Calculated properties

When Al5NP4 [I-4] is calculated with r²SCAN, the V/N is 18 Å3/atom.
When a (001)-oriented surface of ZrCuGe [Pnma, orthorhombic] (14.6 Å thick layer) is calculated with HSE, the DOS within ~0.2 eV of E_F is 0.416 states/eV per atom.
We ran LAK on RaSrCdSb2 [Cmc21] and found that its directional harmonic mean hole mass ⟨1/m_h*⟩⁻¹ is 0.290 m0.
We ran PET-OMAD-S (machine-learned potential) on the neutral zinc self-interstitial (Zn_i) in Ba2Pt3Zn6 [P31m, trigonal] (pure-element reservoirs, 33-atom supercell) and found that its formation enthalpy is -0.1 eV.
We ran rev-vdW-DF2 on a (001)-oriented surface of TiPdAu2 [Pmmn, orthorhombic] (9.9 Å thick layer) (remark: doubtful: it includes the strain energy of another functional's geometry) and found that its surface energy γ is 1.6 J m⁻².
When the (100) surface of SrAg2GaSi [I4mm] (8.9 Å film) is calculated with SOGGA, the surface energy γ is 1.1 J m⁻².
We ran HSE on Ca2AuO2Cl [R-3m, rhombohedral] and found that its G_VRH is 24.10 GPa, its E_Hill is 64.11 GPa, its elastic modulus C11 is 101.4 GPa, its elastic modulus C12 is 50.58 GPa, its elastic modulus C13 is 36.44 GPa and its elastic modulus C33 is 115.3 GPa.
When a (100)-oriented surface of Pt2GeSi [Pmma, orthorhombic] (4.9 Å thick layer) is calculated with r²SCAN+rVV10, the DOS within ~0.2 eV of E_F is 0.169 states/eV per atom.